{"formula": "luberoite (Pt5Se4)", "case": "-4.5% biaxial strain in the (001) plane", "xc": "PET-OMat-S (machine-learned potential)", "E_strain [meV atom⁻¹]": 55.12, "avg. in-plane stress (+ = tension) [GPa]": -10.74}
{"formula": "CaCd2P2", "sg": "P-3m1", "case": "+1.6% uniaxial strain along [11-20], other dimensions held", "xc": "GGA-PBEsol", "E_strain [meV atom⁻¹]": 1.851, "applied uniaxial stress (σ > 0 for tension) [GPa]": 1.959}
{"formula": "HfSiC2", "sg": "P63mc", "case": "+3% uniaxial strain along [11-20], other dimensions held", "xc": "CHGNet 0.3.0 (machine-learned potential)", "E_strain [meV atom⁻¹]": 8.766, "applied uniaxial stress (σ > 0 for tension) [GPa]": 7.012}
{"formula": "ZnGeN2", "sg": "R3m", "case": "+0.8% biaxial strain in the (0001) plane", "xc": "GGA-PBEsol", "E_strain [meV atom⁻¹]": 1.541, "avg. in-plane stress (+ = tension) [GPa]": 2.819}
{"formula": "TiWC", "sg": "P3m1", "case": "+2% biaxial strain in the (10-10) plane", "xc": "SevenNet-0 (machine-learned potential)", "E_strain [meV atom⁻¹]": 12.63, "avg. in-plane stress (+ = tension) [GPa]": 7.670}
{"formula": "InAlO3", "sg": "Cm", "case": "-2% biaxial strain in the (001) plane", "xc": "GGA-PBEsol", "E_strain [meV atom⁻¹]": 5.720, "avg. in-plane stress (+ = tension) [GPa]": -3.797}
{"formula": "Ga3Al3N4As2", "sg": "Pmm2", "case": "+2% uniaxial strain along [010], other dimensions held", "xc": "PET-MAD-S 1.6 (machine-learned potential)", "E_strain [meV atom⁻¹]": 3.649, "applied uniaxial stress (σ > 0 for tension) [GPa]": 4.125}
{"formula": "orthorhombic nickel germanide", "case": "-1% biaxial strain in the (001) plane", "xc": "GGA-PBE", "remark": "doubtful", "E_strain [meV atom⁻¹]": 2.209}
{"formula": "monoclinic lithium metavanadate", "case": "-1.5% uniaxial strain along [001]", "xc": "PET-MAD-S 1.6 (machine-learned potential)", "E_strain [meV atom⁻¹]": 0.671, "applied uniaxial stress (σ > 0 for tension) [GPa]": -1.206}
{"formula": "HfZr3O8", "sg": "Pmm2", "case": "+1.6% biaxial strain in the (100) plane", "xc": "PET-OMat-S (machine-learned potential)", "E_strain [meV atom⁻¹]": 4.525, "avg. in-plane stress (+ = tension) [GPa]": 3.728}
{"formula": "W2S3Te", "sg": "Pmc21", "case": "-3.6% uniaxial strain along [100], other dimensions held", "xc": "PET-OMat-S+D3(BJ) (machine-learned potential)", "E_strain [meV atom⁻¹]": 16.82, "applied uniaxial stress (σ > 0 for tension) [GPa]": -7.905}
{"formula": "quartz (silica)", "sg": "P3221", "case": "-2% biaxial strain in the (0001) plane", "xc": "revPBE", "E_strain [meV atom⁻¹]": 2.434, "avg. in-plane stress (+ = tension) [GPa]": -1.540}
{"formula": "B2AsSb", "sg": "P-4m2", "case": "+2% biaxial strain in the (001) plane", "xc": "MACE-MPA-0+D3(BJ) (machine-learned potential)", "E_strain [meV atom⁻¹]": 6.396, "avg. in-plane stress (+ = tension) [GPa]": 3.163}
{"formula": "Ti3GeO8", "sg": "P3m1", "case": "-1% biaxial strain in the (11-20) plane", "xc": "MACE-MPA-0 (machine-learned potential)", "remark": "doubtful: the cells may differ in a second way, such as a distortion that only some of them made, so their differences needn't come from the stated change", "E_strain [meV atom⁻¹]": -6.729, "avg. in-plane stress (+ = tension) [GPa]": 1.026}
{"formula": "titanium dioxide (TiO2)", "sg": "P6422", "case": "-1% biaxial strain in the (0001) plane", "xc": "SevenNet-0 (machine-learned potential)", "E_strain [meV atom⁻¹]": 0.612, "avg. in-plane stress (+ = tension) [GPa]": -0.502}
{"formula": "cubic tungsten trioxide", "case": "+0.8% uniaxial strain along [001]", "xc": "GGA-PBEsol", "E_strain [meV atom⁻¹]": 1.595, "applied uniaxial stress (σ > 0 for tension) [GPa]": 4.966}
{"formula": "CdSb-type zinc monoarsenide", "case": "+2.4% uniaxial strain along [010]", "xc": "PET-OMat-S (machine-learned potential)", "E_strain [meV atom⁻¹]": 3.764, "applied uniaxial stress (σ > 0 for tension) [GPa]": 2.422}
{"formula": "In4PSb3", "sg": "Pmm2", "case": "+1.2% uniaxial strain along [001]", "xc": "GGA-PBEsol", "E_strain [meV atom⁻¹]": 0.591, "applied uniaxial stress (σ > 0 for tension) [GPa]": 0.495}
{"formula": "Mo7CrN8", "sg": "P3m1", "case": "+3.6% biaxial strain in the (0001) plane, other dimensions held", "xc": "BLYP", "E_strain [meV atom⁻¹]": 45.73, "avg. in-plane stress (+ = tension) [GPa]": 17.45}
{"formula": "In2GaAlSbAs3", "sg": "Cm", "case": "-4.5% uniaxial strain along [100]", "xc": "GGA-PBEsol", "E_strain [meV atom⁻¹]": 16.21, "applied uniaxial stress (σ > 0 for tension) [GPa]": -4.075}
{"formula": "Hf2Zr3O10", "sg": "R-3m", "case": "+2% biaxial strain in the (0001) plane", "xc": "SevenNet-l3i5 (machine-learned potential)", "E_strain [meV atom⁻¹]": 7.346, "avg. in-plane stress (+ = tension) [GPa]": 5.153}
{"formula": "Sr2ScTaO6", "sg": "Amm2", "case": "+1.8% shear strain between [001] and [100]", "xc": "GGA-PBEsol", "E_strain [meV atom⁻¹]": 0.909, "shearing stress (τ) [GPa]": 1.228}
{"formula": "HfAgGa2", "sg": "P4/mmm", "case": "-3% biaxial strain in the (001) plane", "xc": "r²SCAN", "remark": "doubtful", "E_strain [meV atom⁻¹]": 21.39}
{"formula": "Hf2PtNiSn2", "sg": "R3m", "case": "+0.75% biaxial strain in the (0001) plane", "xc": "GGA-PBEsol", "E_strain [meV atom⁻¹]": 1.802, "avg. in-plane stress (+ = tension) [GPa]": 2.008}